r2SCAN+rVV10 gives BNH2F2 (Cmc21) an absolute value of the nuclear quadrupole coupling constant of nitrogen of 1.10 MHz, a highest zero-field quadrupole resonance frequency of the N nuclei of 1.08 MHz, a V_zz at the H nucleus of 3.20 ×10²¹ V/m², an EFG asymmetry parameter η at the H site of 0.01, an absolute value of the nuclear quadrupole coupling constant of hydrogen of 0.221 MHz and a highest zero-field quadrupole resonance frequency of the H nuclei of 0.166 MHz. r2SCAN+rVV10 predicts that α-Hg3S2Cl2 (I213) has an absolute value of the nuclear quadrupole coupling constant of chlorine of 9.38 MHz and a highest zero-field quadrupole resonance frequency of the Cl nuclei of 4.69 MHz.